DFT results

PuMn2 (space group R-3m) was studied in r²SCAN, where its computed band-gap energy (incl. SOC) equals 0.00 eV.

Mg8Ni2Ir (space group C2/m) was studied in r²SCAN, where its computed band-gap energy (incl. SOC) equals 0.00 eV.